Simulation summary

When the (010) surface of InGa2AlP4 in Cm (9.8 Å film) is calculated with DFT (LDA) (remark: doubtful: it includes the strain energy of another functional's geometry), the surface formation energy is 0.83 J/m2.

When a (100)-oriented surface of MoP2 (molybdenum diphosphide) in C2/m, No. 12 (11.1 Å film) is calculated with DFT-PBE, the surface formation energy is 1.46 J/m2.